bismuth platinum selenide (BiPtSe) [P2_13]
functional: phonons alone in PBEsol, at 300 K, with spin-orbit coupling
phonon-limited electrical resistivity at 300 K including spin-orbit coupling: 50.84 μΩ cm
electron mean free path at 300 K including spin-orbit coupling: 5.2 nm